{"compound": "Nd2BC", "space_group": "C2/m", "method": "r2SCAN+D4", "bulk modulus B [GPa]": 51}
{"compound": "La2Al17", "space_group": "R-3m", "method": "GGA-PBEsol", "formation energy from the elements [eV per atom]": -0.16}
{"compound": "HfNi6Ge4", "space_group": "P-6m2", "method": "r²SCAN", "cell volume per atom [Å³/atom]": 13.0}
{"compound": "CaSnSe2(1 1 0)", "space_group": "P4/mmm", "method": "r²SCAN", "ΔE_ads of undissociated H2 at the r²SCAN level [eV]": -0.10}